Calculations on the reaction N-H* + Mo(NtBu)2(NMe2)2 → N-Mo(NtBu)2(NMe2)* + HNMe2 (first ligand exchange) on β-Si3N4(0001) with 6.0 NH2 and 6.0 NH per nm² (1.50 nm² cell) with rev-vdW-DF2//r2SCAN+rVV10 (remark: not checked against measurements) yield an E_ads of the unreacted molecule (negative = bound) of -0.65 eV, a net reaction energy including product desorption, from separated reactants to separated products of -0.52 eV and a product-complex energy relative to the separated reactants (products adsorbed, not yet desorbed) of -0.26 eV.

Calculations on the reaction GeH4(g) → GeH3* + H* (dissociative adsorption) at the two atoms of one dimer (bare Si and bare Si) on clean Si(001)-2×1, calculated in a cell of four dimers (1.18 nm² cell) with rev-vdW-DF2//r2SCAN+rVV10 (remark: not checked against measurements) yield an E_ads of the unreacted molecule (negative = bound) of -0.43 eV and an energy change on going from the separated reactants to the product of -2.14 eV.

With HSE06-D3(BJ)//r2SCAN+rVV10, we obtain for the reaction Ge2H6(g) + Cl* → GeH3* + GeH3Cl(g) (exchange with a surface group; the two bonds swap partners) at a surface Ge atom next to Ge on Cl/Si(001)-(2×1) (periodic surface cell, 2.36 nm²) (remark: not checked against measurements) an E_ads of the unreacted molecule (negative = bound) of -0.31 eV, a net reaction energy including product desorption, from separated reactants to separated products of -0.39 eV and a product-complex energy relative to the separated reactants (products adsorbed, not yet desorbed) of -0.36 eV.

Calculations on the etch step CH3Cl(g) → CH3 (on 1 O) + Cl (on 2 Hf) (CH3Cl breaking its C-Cl bond) on clean (001)-oriented slab of monoclinic HfO2 (1.06 nm^2 surface supercell) with HSE06-D3(BJ)//r2SCAN+rVV10 (remark: not checked against measurements; the surface is metastable, as it has a lower form) yield an adsorption energy E_ads prior to reaction, with negative values for exothermic adsorption of -0.90 eV and an energy change from the separated reactants to the product of -2.15 eV.

Calculations on the etch step (*O)3Si(OH) + SF4(g) → (*O)3SiF + SF3(OH)(g) (SF4 replacing OH) on amorphous SiO2 surface with an OH density of 4.1 nm⁻² (Si site with initial Si–O bond lengths of 1.59, 1.61, 1.64 and 1.65 Å, cell area 1.45 nm²) with rev-vdW-DF2//r2SCAN+rVV10 (remark: not checked against measurements; one patch of a glass that a learned potential made; one site of one small amorphous model; the surface is metastable, as it has a lower form) yield an adsorption energy E_ads prior to reaction, with negative values for exothermic adsorption of -0.46 eV, a reaction energy ΔE = E(separated products) − E(separated reactants) of -0.35 eV, an overall reaction energy at the most favorable site found, separated reactants to separated products of -0.54 eV and a final-state energy before desorption, relative to the separated reactants of -0.54 eV.

With r2SCAN+rVV10, we obtain for the etch step *NH + HBr(g) → Br (on 1 Ga) + *NH-H (HBr splitting its H-Br bond; once the site has reacted with 1 HBr) on bare GaN(10-10) (0.99 nm² cell) (remark: not checked against measurements) an adsorption energy ΔE_ads of the unreacted species (more negative = more strongly bound) of -0.54 eV and an E_rxn (product minus isolated reactants) of -1.75 eV.

Calculations on the ligand transfer F* + SiCl2(CH3)2 → Cl* + SiFCl(CH3)2, which hands Cl to a top Ga atom (originally bonded to 5 F) on GaF3(01-12) at its fivefold site (2.01 nm² cell) with HSE06-D3(BJ)//r2SCAN+rVV10 (remark: not checked against measurements) yield an adsorption energy E_ads prior to reaction, with negative values for exothermic adsorption of -0.99 eV and a final-state energy before desorption, relative to the separated reactants of -1.43 eV.

With HSE06-D3(BJ)//r2SCAN+rVV10, we obtain for the ligand transfer F* + Al(CH3)3 → CH3* + AlF(CH3)2, which hands CH3 to a top In atom (originally bonded to 3 O and 3 F) on fluorinated bixbyite In2O3(111), with 3.4 F per nm² (1.78 nm² cell) (remark: not checked against measurements) an adsorption energy E_ads prior to reaction, with negative values for exothermic adsorption of -1.81 eV, a reaction energy ΔE = E(separated products) − E(separated reactants) of -0.19 eV, a final-state energy before desorption, relative to the separated reactants of -2.76 eV and an energy change on desorption of the gaseous product of 2.57 eV.

With r2SCAN+rVV10, we obtain for the reaction SiH2Cl2(g) → SiHCl2* + H* (dissociative adsorption; SiHCl2 goes to the Ge rest atom and H to the Ge adatom) at an adatom and the nearest rest atom (bare Ge and bare Ge) on clean germanium (111) surface with a 2×2 array of adatoms (periodic surface cell, 1.66 nm²) (remark: not checked against measurements) an E_ads of the unreacted molecule (negative = bound) of -0.38 eV, an energy change on going from the separated reactants to the product of -0.27 eV and a product energy referenced to the separated reactants, at the energetically preferred site found of -0.93 eV.

Calculations on the reaction O-H* + HfCl4 → O-HfCl3* + HCl (first ligand exchange) on hydroxylated (001) surface of monoclinic ZrO2, bearing 7.5 bridging OH groups per square nanometre (periodic surface cell, 1.07 nm²) with HSE06-D3(BJ)//r2SCAN+rVV10 (remark: not checked against measurements) yield an E_ads of the unreacted molecule (negative = bound) of -2.99 eV, a net reaction energy including product desorption, from separated reactants to separated products of -1.81 eV, a reaction energy from separated reactants to separated products, best site found of -2.29 eV, a product-complex energy relative to the separated reactants (products adsorbed, not yet desorbed) of -2.34 eV and a ΔE_des of the gaseous product of 0.52 eV.

With RPBE//r2SCAN+rVV10, we obtain for the ligand transfer F* + AlCl(CH3)2 → CH3* + AlFCl(CH3), which hands CH3 to a top Al atom (originally bonded to 2 O and 2 F) on amorphous-phase Al2O3, θ(F) = 7.2 nm⁻² (1.11 nm^2 surface supercell) (remark: not checked against measurements; one patch of a glass that a learned potential made; the surface is metastable, as it has a lower form) an adsorption energy E_ads prior to reaction, with negative values for exothermic adsorption of -0.90 eV, a reaction energy ΔE = E(separated products) − E(separated reactants) of -0.06 eV, a final-state energy before desorption, relative to the separated reactants of -0.44 eV and an energy change on desorption of the gaseous product of 0.38 eV.